Computed values

2H-WSe₂ [P6₃/mmc, No. 194], interstitial H atom complexed with an interstitial H atom (Hᵢ–Hᵢ), 2H polytype, at the measured lattice, charge 0, Ci but nearly C2h symmetry, local vibrational mode: the 5th highest of 5, a hindered rotation of H2, far from harmonic by r2SCAN meta-GGA → fractional contribution of one of the defect's two hydrogen atoms to the kinetic energy of the mode 0.50, E_kin(atom)/E_kin(mode) for the other of the two H atoms in the defect 0.50, angle between the c axis and the displacement of one of the two H atoms in the defect 9 deg